Relaxed structures from a DFT study of the aqueous equilibrium [Pb(C6H6O7)(H2O)5] ⇌ [Pb(C6H5O7)(H2O)2]⁻ + 3 H2O + H⁺; ligand, in any protonation state: citrate

They can include metastable forms and fragments. Learned potentials proposed many of the starting structures.

A dissolved species (6 C, 16 H, 12 O and 1 Pb atoms, singlet), relaxed in B3LYP-D4 in a continuum of water:
35
pbc="F F F"
Pb 1.303 -0.136 2.657
O 0.618 0.74 -2.599
C -0.521 0.125 -2.01
C -1.506 -0.211 -3.164
C -2.935 -0.625 -2.846
O -3.159 -1.425 -1.82
O -3.867 -0.264 -3.554
C -1.166 1.116 -1.028
C -0.403 1.381 0.26
O 0.551 0.587 0.544
O -0.782 2.324 1.001
C -0.052 -1.183 -1.318
O -0.928 -1.851 -0.684
O 1.142 -1.522 -1.468
H -1.571 0.676 -3.809
H -1.073 -1.023 -3.774
H -1.334 2.07 -1.551
H -2.158 0.762 -0.709
O 3.636 0.875 1.576
O -1.19 0.606 3.308
O 2.696 -1.587 0.778
O -0.287 -2.136 1.979
O 1.187 2.559 2.923
H 1.352 0.11 -2.461
H -2.302 -1.629 -1.294
H 3.716 0.011 1.125
H 4.361 0.893 2.22
H -1.181 1.044 4.174
H -1.328 1.33 2.665
H 2.882 -2.496 1.059
H 2.138 -1.663 -0.034
H -0.515 -2.088 1.019
H 0.208 -2.964 2.076
H 0.485 2.655 2.233
H 1.986 2.94 2.526

A dissolved species (6 C, 12 H, 10 O and 1 Pb atoms, singlet), relaxed in B3LYP-D4 in a continuum of water:
29
pbc="F F F"
Pb 2.489 0.52 0.099
O 0.03 0.922 0.02
C -0.824 -0.221 -0.069
C -2.104 0.058 0.721
C -1.898 0.325 2.188
O -0.871 0.123 2.815
O -3 0.793 2.772
C -1.168 -0.531 -1.554
C -1.537 0.702 -2.386
O -0.721 1.691 -2.307
O -2.556 0.684 -3.103
C -0.07 -1.471 0.456
O 1.208 -1.442 0.423
O -0.738 -2.458 0.803
H -2.633 0.919 0.284
H -2.794 -0.797 0.646
H -1.974 -1.272 -1.59
H -0.278 -0.969 -2.033
O 1.884 0.517 2.683
O 1.902 0.714 -2.462
O 3.922 -1.528 -0.804
H 0.913 0.372 2.702
H 3.47 -2.326 -0.483
H 1.01 1.133 -2.52
H 2.017 1.39 3.084
H 2.508 1.328 -2.907
H 4.804 -1.563 -0.398
H -0.151 1.465 -0.805
H -2.839 0.924 3.726

A dissolved species (6 C, 14 H, 11 O and 1 Pb atoms, singlet), relaxed in B3LYP-D4 in a continuum of water:
32
pbc="F F F"
Pb 2.235 0.593 -0.279
O -0.204 0.894 0.144
C -1.034 -0.267 0.069
C -2.213 -0.098 1.03
C -1.823 0.031 2.479
O -0.699 -0.108 2.934
O -2.871 0.302 3.257
C -1.535 -0.45 -1.387
C -2.125 0.814 -2.025
O -1.503 1.914 -1.803
O -3.138 0.714 -2.746
C -0.194 -1.524 0.414
O 1.073 -1.433 0.295
O -0.799 -2.564 0.727
H -2.797 0.794 0.756
H -2.901 -0.954 0.952
H -2.264 -1.267 -1.428
H -0.673 -0.734 -2.013
O 1.969 0.625 2.375
O 2.148 -0.898 -2.45
O 3.883 -1.503 0.354
O 1.225 2.11 -2.439
H 1.032 0.372 2.522
H 3.122 -2.063 0.591
H 2.848 -0.663 -3.08
H 0.249 2.075 -2.319
H 2.045 1.522 2.735
H 2.323 -1.823 -2.214
H 1.456 3.042 -2.308
H 4.346 -1.347 1.192
H -0.596 1.532 -0.527
H -2.586 0.362 4.19

A dissolved species (6 C, 6 H, 7 O and 1 Pb atoms, singlet), relaxed in B3LYP-D4 in a continuum of water:
20
pbc="F F F"
Pb 1.561 0.302 3.207
O 0.983 -1.035 1.194
C 0.364 -0.209 0.19
C -1.121 -0.063 0.563
C -1.536 0.569 1.895
O -0.694 0.706 2.858
O -2.728 0.903 2.003
C 0.512 -0.965 -1.153
C -0.344 -0.55 -2.342
O -0.938 -1.383 -3.014
O -0.39 0.727 -2.662
C 1.067 1.181 0.165
O 1.746 1.528 1.176
O 0.911 1.906 -0.844
H -1.562 -1.074 0.553
H -1.63 0.507 -0.226
H 0.282 -2.019 -0.954
H 1.565 -0.907 -1.478
H 1.815 -1.407 0.852
H 0.136 1.285 -1.982

A dissolved species with 12 outer waters (6 C, 40 H, 24 O and 1 Pb atoms, singlet), relaxed in B3LYP-D4 in a continuum of water:
71
pbc="F F F"
Pb 0.843 -0.077 2.193
O 1.099 0.41 -3.085
C -0.248 0.174 -2.682
C -1.067 -0.049 -3.985
C -2.587 -0.09 -3.939
O -3.184 -0.753 -2.962
O -3.259 0.432 -4.818
C -0.76 1.403 -1.919
C -0.184 1.595 -0.526
O 0.487 0.634 -0.043
O -0.431 2.669 0.088
C -0.249 -1.12 -1.825
O -1.355 -1.47 -1.291
O 0.809 -1.775 -1.762
H -0.794 0.754 -4.681
H -0.744 -1 -4.443
H -0.562 2.302 -2.521
H -1.851 1.353 -1.789
O 4.726 -0.401 0.308
O -1.479 1.097 2.325
O 2.281 -1.566 0.594
O -0.843 -1.812 1.513
O 1.33 2.634 2.231
H 1.601 -0.378 -2.792
H -2.527 -1.089 -2.271
H 3.843 -0.843 0.377
H 5.266 -0.999 -0.23
H -1.634 1.378 3.268
H -1.343 1.917 1.815
H 2.362 -2.485 0.966
H 1.774 -1.663 -0.244
H -1.039 -1.725 0.557
H -0.572 -2.754 1.622
H 0.678 2.796 1.508
H 2.181 3.001 1.886
O 2.679 2.655 -2.552
H 2.057 1.908 -2.686
H 2.201 3.311 -1.994
O -4.253 -4.232 -0.006
H -4.582 -3.319 -0.206
H -4.857 -4.825 -0.478
O -1.637 -4.246 -0.884
H -1.489 -3.292 -1.068
H -2.585 -4.29 -0.608
O 3.512 3.764 1.06
H 4.029 3.161 0.454
H 4.158 4.326 1.513
O 1.538 4.523 -0.799
H 2.219 4.385 -0.105
H 0.767 4.009 -0.486
O 0.59 3.292 4.762
H 0.894 3.083 3.841
H 1.299 2.973 5.341
O -1.739 1.896 4.883
H -0.878 2.386 4.943
H -1.656 1.154 5.502
O 2.422 -4.089 1.556
H 1.463 -4.328 1.543
H 2.681 -4.126 2.489
O -3.189 0.106 0.326
H -2.5 -0.297 -0.232
H -2.716 0.369 1.143
O -5.093 -1.674 -0.541
H -4.953 -1.516 -1.489
H -4.473 -1.043 -0.104
O 4.677 2.149 -0.718
H 3.98 2.223 -1.416
H 4.653 1.215 -0.4
O -0.271 -4.498 1.417
H -0.767 -4.509 0.55
H -0.745 -5.104 2.007

A dissolved species with 12 outer waters (6 C, 30 H, 19 O and 1 Pb atoms, singlet), relaxed in B3LYP-D4 in a continuum of water:
56
pbc="F F F"
Pb 1.105 -1.71 3.838
O 1.569 -2.273 1.52
C 1.648 -1.147 0.649
C 0.241 -0.624 0.302
C -0.727 -0.294 1.425
O -0.364 -0.277 2.64
O -1.909 -0.017 1.077
C 2.358 -1.624 -0.649
C 2.202 -0.746 -1.879
O 1.779 -1.188 -2.941
O 2.552 0.522 -1.777
C 2.485 -0.067 1.385
O 2.626 -0.148 2.629
O 2.977 0.859 0.68
H -0.251 -1.369 -0.341
H 0.321 0.292 -0.304
H 1.943 -2.606 -0.905
H 3.435 -1.748 -0.45
H 0.89 -2.96 1.19
H 2.799 0.74 -0.799
O 1.317 4.567 -0.171
H 1.989 4.165 0.429
H 1.127 3.881 -0.85
O 0.471 2.592 -1.998
H -0.321 2.37 -1.442
H 1.085 1.84 -1.912
O -2.78 -1.09 -1.37
H -2.136 -0.836 -2.075
H -2.467 -0.651 -0.549
O -1.053 4.366 1.166
H -1.549 5.191 1.059
H -0.183 4.524 0.713
O -1.049 -0.616 -3.459
H -0.123 -0.865 -3.282
H -0.991 0.299 -3.823
O -1.807 2.322 -0.54
H -1.631 3.043 0.111
H -1.892 1.509 -0.002
O -0.2 -4.069 1.002
H -0.863 -3.891 0.287
H -0.663 -3.879 1.849
O -0.718 1.974 -4.402
H -1.539 2.485 -4.466
H -0.279 2.298 -3.578
O -2.065 -3.684 -0.951
H -1.738 -4.001 -1.806
H -2.333 -2.74 -1.114
O -3.27 -1.608 2.913
H -2.921 -0.967 2.251
H -3.955 -2.108 2.444
O -1.09 -3.13 3.441
H -1.3 -3.729 4.174
H -1.91 -2.584 3.285
O 3.176 3.441 1.567
H 2.835 3.486 2.473
H 3.15 2.482 1.334

A dissolved species with 12 outer waters (6 C, 42 H, 25 O and 1 Pb atoms, singlet), relaxed in B3LYP-D4 in a continuum of water:
74
pbc="F F F"
Pb -0.039 -1.198 2.446
O -0.023 0.098 -2.888
C -1.263 -0.398 -2.395
C -2.194 -0.551 -3.631
C -3.686 -0.764 -3.441
O -4.108 -1.576 -2.497
O -4.494 -0.221 -4.191
C -1.844 0.625 -1.408
C -1.108 0.784 -0.089
O -0.355 -0.154 0.296
O -1.331 1.834 0.582
C -1.018 -1.776 -1.732
O -2.045 -2.365 -1.26
O 0.135 -2.252 -1.733
H -2.079 0.357 -4.236
H -1.833 -1.396 -4.243
H -1.912 1.601 -1.909
H -2.872 0.347 -1.127
O 2.558 -1.165 1.906
O -1.839 0.736 3.062
O 0.553 -3.328 0.868
O -2.401 -2.19 1.568
O 1.122 2.505 1.657
H 0.637 -0.609 -2.767
H -3.329 -1.933 -1.935
H 2.893 -2.076 2.079
H 3.195 -0.526 2.317
H -1.384 1.227 3.764
H -1.712 1.282 2.252
H -0.178 -3.954 1.085
H 0.423 -3.071 -0.071
H -2.333 -2.121 0.593
H -2.269 -3.148 1.729
H 0.203 2.291 1.372
H 1.679 2.143 0.919
O 1.101 0.876 3.813
H 2.008 0.601 4.018
H 1.196 1.514 3.059
O 2.958 -3.881 2.02
H 2.115 -3.828 1.506
H 3.62 -4.209 1.393
O 3.988 5.231 1.468
H 4.111 5.506 2.389
H 3.013 5.271 1.32
O 4.389 0.605 2.88
H 4.481 1.375 2.258
H 4.289 0.998 3.76
O 2.56 1.665 -0.507
H 2.059 2.083 -1.251
H 2.551 0.694 -0.69
O -0.72 4.168 -0.873
H -0.079 4.609 -0.277
H -1.051 3.406 -0.35
O 4.663 2.556 1.005
H 4.445 3.492 1.225
H 3.951 2.276 0.382
O -1.624 -4.884 1.507
H -1.925 -5.134 0.596
H -1.6 -5.7 2.028
O -2.241 -5.094 -1.114
H -3.157 -5.294 -1.359
H -2.156 -4.114 -1.215
O 2.614 -1.069 -0.82
H 2.596 -1.154 0.164
H 1.763 -1.445 -1.117
O 1.242 5.118 1.02
H 1.183 4.181 1.351
H 0.778 5.655 1.681
O 0.992 2.685 -2.499
H 0.348 3.22 -1.977
H 0.548 1.825 -2.662
O -7.214 -0.797 -3.908
H -6.247 -0.622 -3.973
H -7.294 -1.445 -3.192
